DFT results

ωB97X-D3(BJ) gives the gas-phase ligand exchange WCl5 + AlI3 → WCl4I + AlClI2 a d(W-Cl) for the reacting bond of reactant 1 of 2.30 Å, a MBO of the reacting W–Cl bond in reactant 1 of 1.10, a Hirshfeld stockholder charge of the first reactant's tungsten atom of 0.51 e, an Al–I bond length (reacting bond, second reactant) of 2.43 Å, a Mayer bond order in reactant 2 of the Al–I bond involved in the reaction of 1.29 and a charge on the aluminum centre in the second reactant by Hirshfeld partitioning of 0.35 e.
LAK predicts that F replacing O in amorphous ZrO2 between platinum (111) electrodes (2.4 Å from the outermost atomic plane of the electrode at interface 1, coordinated by 1 Pt and 3 Zr, 9.9×10¹³ cm⁻²) (remark: one site in one model; includes a wider rearrangement of the stack; another form of the defect shifts it differently; run without spin; only its sign was checked against measurements) has an electron Schottky barrier shift (positive if the effective work function rises) of -0.03 eV.
transition-state theory on HSE06-D3(BJ)//r2SCAN+rVV10 predicts that the reaction CHO2* + H* → H2 + CO2* at a full inhibitor layer of HCOOH (bound by HCOOH + NH2* → CHO2* + NH3; 4.3 per nm²) on a-Si3N4 slab terminated by NH2 (4.3 nm⁻²) and NH (4.3 nm⁻²) (1.16 nm² periodic slab model) (remark: r2SCAN+rVV10 missed its lab check on layers' densities and losses; its edge-sharing tetrahedra may be unusually reactive; one patch of a glass that a learned potential made; the loss may only thin the layer; the slab has a lower form) has a log10 of the net rate per site in s⁻¹ at 150 °C, for this reaction in the absence of competing ones of -29.8, a log10 of the net rate per site in s⁻¹ at 250 °C, for this reaction in the absence of competing ones of -21.5, a log10 of the net rate per site in s⁻¹ at 350 °C, for this reaction in the absence of competing ones of -15.9 and a log10 of the net rate per site in s⁻¹ at 450 °C, for this reaction in the absence of competing ones of -11.8.
DLPNO-CCSD(T)/CBS//B3LYP-D4 plus ωB97M-V/SMD solvation predicts that Si–Si bond rupture in aqueous medium with HF as the etching species (silicon represented by the cluster Si(OH)3–SiH2OH) (explicit solvation by 3 further H2O, 1 mol dm⁻³ etchant, by an associative mechanism) (remark: this method missed its lab check) has an effective activation Gibbs energy at 25 °C (maximum rise above the lowest preceding minimum, reactants included) of 91.6 kJ/mol and a per-bond log10 TST rate (rate in s⁻¹) for 1 M etchant at T = 25 °C of -3.2.
harmonic transition-state theory on optB88-vdW//rev-vdW-DF2 gives the reaction MoCp2(NH)* → MoCp(NH)* + (Cp)* on Mo/N-terminated β-Mo2N(001) (remark: the same calculation in rev-vdW-DF2 missed its lab check on barriers; the program warned about an electronic state; the barrier may be far too high, as the path may not begin at the reactant's lowest pose) a 200 °C forward rate constant, log10(k/s⁻¹) of 7.5, a 300 °C forward rate constant, log10(k/s⁻¹) of 8.7 and a 400 °C forward rate constant, log10(k/s⁻¹) of 9.5.
r2SCAN+rVV10//rev-vdW-DF2 predicts that H2O on O/Mo(110) at an O precoverage of 8.0 atoms/nm² (periodic surface cell of 1.12 square nanometres) (remark: the same calculation in rev-vdW-DF2 missed its lab check on clean surfaces) has an adsorption energy (negative values indicate binding) of -0.91 eV and a ΔE_ads relative to the clean surface (positive = weaker adsorption) of -0.12 eV.
ωB97M-V//ωB97X-D3(BJ) gives the gas-phase dissociative electron attachment e⁻ + IrMeCl3 → IrMeCl2 + Cl⁻ (remark: not checked against measurements) a 0 K thermochemical threshold energy of -1.25 eV.
r2SCAN with HSE06 band edges + a polaron self-interaction correction gives a Hf atom occupying a Zn lattice site (Hf(Zn)) in ZnSe (zinc selenide) a ZPL (h⁺ capture at q = +1) of 1.66 eV, a lattice relaxation energy for hole capture by the +1 charge state of 0.26 eV, an average phonon energy for hole capture in charge state +1 of 24 meV, a Huang–Rhys factor (lower bound) for hole capture in the +1 charge state of 10.9, a classical activation barrier to radiationless hole capture at a centre of charge +1 of 1.84 eV and a spectral width of the emission at room temperature (h⁺ capture, initial q = +1) of 0.28 eV.
PBEsol predicts that a substitutional Fe atom (Fe(Pt)) in Pt (platinum) (remark: this method missed its lab check) has a one third of the trace of the isotropic elastic dipole tensor, Tr(P)/3 (positive if the defect expands the lattice) of -4.7 eV.
ωB97M-V/SMD//B3LYP-D4 with no outer waters predicts that the aqueous [Ru(C4H3O4)(OH)(H2O)4]⁺ ion (octahedral, doublet, ligand bound by 1 carboxyl O, protonated at carboxyl O; ligand, in any protonation state: maleate) has an IAO partial charge of Ru of 1.34 e, an intrinsic atomic orbital charge on the maleate ligand of -0.53 e, a mean q_IAO per H₂O ligand of 0.16 e, a net IAO charge on coordinated hydroxide of -0.47 e, an IAO partial charge of the most positively charged hydrogen atom of 0.448 e and a net spin population (α − β) on Ru of 0.85.
HSE06 gives a substitutional C atom next to a substitutional Zn atom (C(Si)–Zn(Si)) in Si (silicon) (charge -1, spin 1/2, about Cs symmetry, nucleus: Si with 4 Si at 2.36 to 2.38 Å, 3.9 Å from the atom with the most spin, mean of 2 alike) (remark: the isotropic part lacks core polarization) an eigenvalue of A(²⁹Si) closest to zero of -12.8 MHz, a median-magnitude eigenvalue of A(²⁹Si) of -13.5 MHz and a silicon-29 hyperfine interaction along the principal axis of strongest coupling of -27.0 MHz.
ωB97M-V//ωB97X-D3(BJ) gives the gas-phase dissociation InMe2(SMe)⁻ → InMe2 + SMe⁻ (remark: not checked against measurements) a dissociation energy D_0 of 1.88 eV.
r2SCAN-D4//ωB97X-D3(BJ) predicts that the SiBr3 + HBr abstraction channel of the gas-phase H + SiBr4 reaction (remark: the same calculation in ωB97M-V missed its lab check on activation energies) has a ΔH‡(298 K) relative to separated reactants on the doublet surface of 12.7 kJ/mol.
DD-PBE0 gives self-trapped holes (a peroxide at charge +2) in amorphous InGaZnO4 of low density (5.24 g/cm³) (on atoms within a few Å of an O site at the top of the valence band, originally bonded to Ga at 1.88 Å, Zn at 1.94 Å, In at 2.01 Å) (remark: a learned potential made the glass; not checked against measurements, and a related check on crystals missed; one site in one model) a charge-state transition level (0/+2) under the CBM of 2.39 eV and a charge-state transition level (0/+2) referenced to the VBM of 1.28 eV.
PBEsol on HSE06 geometries predicts that an O vacancy with added 2 H (charge +2; 1.4 Å into the amorphous Al2O3 from the interface; nearest its centre are Al at 1.3 Å, O at 1.4 Å and O at 1.5 Å) in a stack of amorphous Al2O3 on amorphous InGaZn4O7 (remark: atoms' shifts narrowly missed their lab check; one small model of the interface; includes a wider rearrangement of the stack) has an initial-state Ga 2p binding energy shift due to the defect, for a single atom 3.1 Å from the defect centre of -0.06 eV, an initial-state Zn 2p binding energy shift due to the defect, for a single atom 3.2 Å from the defect centre of 0.80 eV, an initial-state Al 2p binding energy shift due to the defect, for a single atom 3.4 Å from the defect centre of 0.83 eV, an initial-state O 1s binding energy shift due to the defect, for a single atom 3.5 Å from the defect centre of -0.07 eV, an initial-state O 1s binding energy shift due to the defect, for a single atom 3.6 Å from the defect centre of 2.09 eV and an initial-state O 1s binding energy shift due to the defect, for a single atom 3.7 Å from the defect centre of 0.56 eV.
RPBE + defect scattering theory predicts that oxygen displaced off-center from the silicon lattice site in PtSi (platinum silicide) [No. 62] (remark: not checked against measurements; the crystal distorts easily, so it may depend on the cell; may depend on the cell's size) has a Δρ0,avg/c in the dilute limit of 50.4 μΩ cm per at.%.